## monoclinic Ti2PdCoSi4 (Pm)
GGA-PBEsol results
mean distance d_avg of the 9 nearest atoms from the Co site: 2.456 Å